DFT results

HSE06 run on F on O's site in a stack of amorphous SiO2 between W(110) electrodes with 1.8 more O per nm², interface #1, 3.0 Å from the electrode's outermost atomic layer, first shell of 1 Si and 2 W, 8.8×10¹³/cm² (remark: one site in one model; the defect moves or rebonds away from this site; includes a wider rearrangement of the stack; only its sign was checked against measurements) finished: shift of the electron barrier (positive if the effective work function rises) = 0.19 eV
r2SCAN run on La on Hf's site in a stack of monoclinic HfO2(010) between TiN(001) electrodes with 3.7 more O per nm², 2.8 Å from the outermost electrode plane at interface 1, site bonded to 6 O, 9.4×10¹³ cm⁻² (remark: one site in one model; only its sign was checked against measurements) finished: shift of the electron barrier (positive if the effective work function rises) = 0.26 eV
LAK run on F on O's site in a stack of amorphous Ta2O5 between TiN(001) electrodes with 5.2 more O per nm², 2.0 Å from the electrode's outer plane at interface 1, at a site bonded to 1 Ta + 1 Ti, 8.6×10¹³ per cm² (remark: one site in one model; only its sign was checked against measurements) finished: shift of the electron barrier (positive if the effective work function rises) = -0.07 eV
HSE06 run on H substituting for O in a stack of monoclinic HfO2(010) sandwiched between W(110) electrodes with 5.6 extra O atoms/nm², interface #1, 1.8 Å from the electrode's outermost atomic layer, first shell of 2 Hf and 2 W, 9.4×10¹³/cm² (remark: one site in one model; includes a wider rearrangement of the stack; another form of the defect shifts it differently; only its sign was checked against measurements) finished: shift of the electron barrier (positive if the effective work function rises) = 0.32 eV